First-principles data

r²SCAN predicts that ZnF2 (Pbcn) has a dω/dP of the highest-frequency phonon of 6.5 cm-1/GPa, a Grüneisen parameter of the highest-frequency mode of 1.40, a lowest mode gamma of vibrations at 50 cm-1 or higher of -2.8 and a bulk modulus of 110 GPa. In experiments on ZnF2 (P42/mnm), the bulk modulus is 105 GPa.
r²SCAN predicts that orthorhombic BaCu2Se2 (Pnma) has a dω/dP of the highest-frequency phonon of 5.7 cm-1/GPa, a Grüneisen parameter of the highest-frequency mode of 1.83, a lowest mode gamma of vibrations at 50 cm-1 or higher of 1.4 and a bulk modulus of 63 GPa.
r²SCAN predicts that Zr4SiN2 (Cmcm) has a dω/dP of the highest-frequency phonon of 4.7 cm-1/GPa, a Grüneisen parameter of the highest-frequency mode of 1.67, a lowest mode gamma of vibrations at 50 cm-1 or higher of 0.8 and a bulk modulus of 184 GPa.
r2SCAN+U gives BiCrO3 (C2/c) a dω/dP of the highest-frequency phonon of 6.7 cm-1/GPa, a Grüneisen parameter of the highest-frequency mode of 1.33, a lowest mode gamma of vibrations at 50 cm-1 or higher of -1.04 and a bulk modulus of 139 GPa.
r²SCAN gives scheelite-type calcium tungstate a dω/dP of the highest-frequency phonon of 2.6 cm-1/GPa, a Grüneisen parameter of the highest-frequency mode of 0.24, a lowest mode gamma of vibrations at 50 cm-1 or higher of -0.3 and a bulk modulus of 84 GPa. In the lab, CaWO4 (I41/a) shows a bulk modulus of 78 GPa.
r2SCAN+rVV10 gives hexagonal barium bromide a dω/dP of the highest-frequency phonon of 6.6 cm-1/GPa, a Grüneisen parameter of the highest-frequency mode of 1.50, a lowest mode gamma of vibrations at 50 cm-1 or higher of 0.9 and a bulk modulus of 33 GPa. Experimentally, BaBr2 (Pnma) has a bulk modulus of 38.6 GPa.
r²SCAN gives Heusler Cu2TiIn (Fm-3m) a dω/dP of the highest-frequency phonon of 3.5 cm-1/GPa, a Grüneisen parameter of the highest-frequency mode of 2.13, a lowest mode gamma of vibrations at 50 cm-1 or higher of 1.93 and a bulk modulus of 134 GPa.
r²SCAN predicts that tetragonal BaNi2As2 (I4/mmm) has a dω/dP of the highest-frequency phonon of 3.8 cm-1/GPa, a Grüneisen parameter of the highest-frequency mode of 1.08, a lowest mode gamma of vibrations at 50 cm-1 or higher of 1.04 and a bulk modulus of 70 GPa.
r²SCAN predicts that monoclinic BaCu(SeO3)2 (C2/c) has a dω/dP of the highest-frequency phonon of 2.5 cm-1/GPa, a Grüneisen parameter of the highest-frequency mode of 0.11, a lowest mode gamma of vibrations at 50 cm-1 or higher of -0.15 and a bulk modulus of 36 GPa.
r²SCAN predicts that rhombohedral Sr3YRhO6 (R-3c) has a dω/dP of the highest-frequency phonon of 4.7 cm-1/GPa, a Grüneisen parameter of the highest-frequency mode of 0.95, a lowest mode gamma of vibrations at 50 cm-1 or higher of 0.52 and a bulk modulus of 117 GPa.
r2SCAN+rVV10 gives tetragonal In2SeS2 (I41md) a dω/dP of the highest-frequency phonon of 9.8 cm-1/GPa, a Grüneisen parameter of the highest-frequency mode of 0.57, a lowest mode gamma of vibrations at 50 cm-1 or higher of -0.1 and a bulk modulus of 20 GPa.
r²SCAN predicts that CaO2 (Pna21) has a dω/dP of the highest-frequency phonon of 4.6 cm-1/GPa, a Grüneisen parameter of the highest-frequency mode of 0.53, a lowest mode gamma of vibrations at 50 cm-1 or higher of 0.0 and a bulk modulus of 101 GPa.